Calculated properties

At the r2SCAN level, Mo3N6V2Zr in P3m1 (remark: doubtful) shows an average nearest-neighbor distance at the 6-coordinate Zr site of 2.305 Å.
According to r2SCAN+rVV10, O8S2Zr in C2/m has an average nearest-neighbor distance at the 6-coordinate Zr site of 2.124 Å.
According to HSE06, CaK2Se4Zr in P2/m has an average nearest-neighbor distance at the 6-coordinate Zr site of 2.736 Å.